According to r2SCAN meta-GGA, the neutral mercury vacancy (next to 4 Se) in ordered Cd0.25Hg0.75Se0.5Te0.5 [R3m] (calculated in a cell of 32 atoms) has an average outward displacement of the defect's nearest neighbors of -0.163 Å and a largest displacement of a host atom of 0.221 Å.
At the r2SCAN meta-GGA level, the neutral silicon vacancy (site 1 of 3) in Pt3RhSi4Zr2 [P-4m2] (calculated in a cell of 40 atoms) shows an average outward displacement of the defect's nearest neighbors of -0.017 Å and a largest displacement of a host atom of 0.064 Å.
At the r2SCAN meta-GGA level, the neutral magnesium vacancy (next to 10 Mg and 2 Pd) in Mg5Pd [P31m] (calculated in a cell of 72 atoms) shows an average outward displacement of the defect's nearest neighbors of -0.058 Å and a largest displacement of a host atom of 0.320 Å.
According to r2SCAN meta-GGA, a neutral carbon-on-nickel antisite defect in CCo2NiSc [P4/mmm] (calculated in a cell of 30 atoms) has an average outward displacement of the defect's nearest neighbors of -0.579 Å and a largest displacement of a host atom of 0.580 Å.
At the r2SCAN meta-GGA level, the neutral iridium vacancy (site 1 of 3) in Ca2Ga3Ir4Sn [P-4m2] (calculated in a cell of 30 atoms) shows an average outward displacement of the defect's nearest neighbors of -0.088 Å and a largest displacement of a host atom of 0.102 Å.
At the r2SCAN meta-GGA level, the neutral platinum vacancy in K2PtTe2 [C2/m] (calculated in a cell of 35 atoms) shows an average outward displacement of the defect's nearest neighbors of 0.206 Å and a largest displacement of a host atom of 0.269 Å.
According to r2SCAN meta-GGA, a neutral antimony-on-phosphorus antisite defect (site 1 of 2) in ordered InP0.6Sb0.4 [C2] (calculated in a cell of 30 atoms) has an average outward displacement of the defect's nearest neighbors of 0.198 Å and a largest displacement of a host atom of 0.212 Å.
At the r2SCAN meta-GGA level, a neutral platinum-on-copper antisite defect (site 1 of 2) in Cu2FePt [I-4m2] (calculated in a cell of 32 atoms) shows an average outward displacement of the defect's nearest neighbors of 0.035 Å and a largest displacement of a host atom of 0.089 Å.
At the r2SCAN meta-GGA level, the neutral barium vacancy (20-fold site) in Ba3Pt7Sn2 [C2/m] (calculated in a cell of 36 atoms) shows an average outward displacement of the defect's nearest neighbors of -0.033 Å and a largest displacement of a host atom of 0.395 Å.
According to r2SCAN meta-GGA, a neutral lanthanum-on-gold antisite defect (site 2 of 3) in Au6La [C2/c] (calculated in a cell of 28 atoms) has an average outward displacement of the defect's nearest neighbors of 0.084 Å and a largest displacement of a host atom of 0.486 Å.
At the DFT (PBEsol) level, the neutral chromium vacancy in As2Cr2Sr [I4/mmm] (calculated in a cell of 25 atoms) (remark: not the ground state) shows an average outward displacement of the defect's nearest neighbors of -0.070 Å and a largest displacement of a host atom of 0.096 Å.
According to r2SCAN meta-GGA, a neutral Zn vacancy (site 4 of 8) in Zn8S3Se3Te2 [P3m1] (48-atom cell) has an average outward displacement of the defect's nearest neighbors of 0.055 Å and a largest displacement of a host atom of 0.168 Å.